DFT results

| Formula | Space group | Case | Functional | Remark | Result | observed |
|---|---|---|---|---|---|---|
| ordered Ga0.2Al0.8P | Cm | neutral Ga antisite on the Al site (site 4 of 4), 30-atom host supercell | DFT-PBE | - | calculated largest eigenvalue gap in the neighborhood of the Fermi level 1.566 eV; calculated E_LUMO − E_HOMO 1.566 eV | - |
| Ba2RbPCl2 | P-6m2 | - | DFT-PBEsol | - | εs 13.2 | - |
| (11-20)-oriented Pb3S2Se surface | P-3m1 | slab thickness = 8.4 Å | DFT-PBEsol | - | mean distance to the closest neighbouring atom 2.742 Å; height difference between the highest and lowest nuclei in the film 6.356 Å; smallest interatomic separation 2.714 Å | - |
| zinc telluride (ZnTe) | F-43m | (110) slab, slab thickness = 4.3 Å | PBE0@PBE | - | electron affinity χ 2.31 eV | ZnTe (F-43m): electron affinity 3.5 eV (300 K) |
| Ru5Rh2 | C2/m | - | PET-OMat-S (machine-learned potential) | - | lowest q = 0 optical phonon frequency ν_opt (minus sign if imaginary) 126.9 cm⁻¹ | - |
| Ga2S2Se | Imm2 | (100) surface, 5.6 Å film | DFT-PBE | - | specific surface energy 0.36 J/m^2 | - |
| MnSb2Se4 | P-1 | neutral Sb interstitial, 28-atom host supercell | rVV10 | not the ground state; doubtful: the cell, or its vacuum, may be too small for this result | density of states within about 0.4 eV of the Fermi energy 0.191 states/eV per atom; spin polarisation in the vicinity of the Fermi level 45.17 % | - |
| BeZn2S2Se | P3m1 | (11-20) surface, 3.7 Å film | DFT (r2SCAN) | - | specific surface energy 0.31 J/m^2 | - |
| Ti4GeSi7 | C2 | Al substituting for Si (site 4 of 5), 4.76% Al | DFT-PBEsol | - | a-axis lattice constant 4.799 Å; lattice parameter b 8.240 Å; c-axis lattice parameter 8.554 Å; average distance from the dopant site to its 10 nearest neighbors 2.692 Å; change in average atomic volume 0.797 % | - |
| (11-20)-oriented ordered Ta0.5Nb0.5N surface | P-6m2 | slab thickness = 7.3 Å | DFT-PBEsol | - | work function 4.30 eV | - |
| MoWS2Se2 | Pm | 2D form, 2L | optB88-vdW | - | electron affinity χ 4.19 eV | - |
| WGeSi | - | (110) film, about 9 Å thick, with Ta for the outermost Ge | DFT-PBE | - | mean distance to the closest neighbouring atom 2.583 Å; thickness t measured between outermost atomic centres 7.561 Å; minimum distance d_min from a substitution site to any atom in the rest of the slab 2.649 Å | - |
| InTe | C2/m | (110) surface, 8.3 Å film | WC | - | E_vac − E_VBM 5.01 eV | - |
| Ga3As2Sb | P3m1 | - | DFT (r2SCAN) | - | a-axis lattice constant 4.122 Å; c-axis lattice parameter 10.10 Å | - |
| (11-20)-oriented RuZrN2 surface | R-3m | slab thickness = 6.6 Å | DFT-PBEsol | doubtful: it includes the strain energy of another functional's geometry | specific surface energy 3.01 J/m^2 | - |
| Mo3NbCN3 | P3m1 | neutral Nb antisite on the Mo site (site 1 of 3), vs. pure elements, 32 atoms/cell | PET-OMat-S (machine-learned potential) | - | E_f -1.37 eV | - |
| alpha-cristobalite silica | - | B-for-Si substitution, sublattice concentration 1/8 | SCAN | - | total spin magnetic moment of the cell 1 Bohr magnetons; largest local spin magnetic moment μ_spin 0.224 Bohr magnetons | - |
| cadmium hafnate (CdHfO3) | R3c | - | DFT (LDA) | - | formation energy per atom -3.01 eV atom⁻¹ | - |
| Co3Ir | Imm2 | - | MACE-MPA-0 (machine-learned potential) | - | volume 12.0 Å³/atom | - |
| InGa2Al3P3As3 | Cm | - | PET-OMAD-S+D3(BJ) (machine-learned potential) | - | volume 21.7 Å³/atom | - |
| CsCl-type CaHg | Pm-3m | Al substituting for Hg, 1 in 16 | DFT (r2SCAN) | - | density of states within about 0.4 eV of the Fermi energy 0.562 states/eV per atom | - |
| PbFCl-type SrFCl | - | - | DFT-PBE | - | a-axis lattice constant 4.165 Å; c-axis lattice parameter 7.054 Å | a = 4.129 Å (PbFCl type) |
| SnCd2GeO6 | R3 | Al-for-Ge substitution, sublattice concentration 1/4 | DFT-PBEsol | - | calculated largest eigenvalue gap in the neighborhood of the Fermi level 1.047 eV; calculated E_LUMO − E_HOMO 0.000 eV | - |
| ordered Sc0.5In0.5N | I41/amd | - | DFT-PBEsol | - | εs 46.0 | - |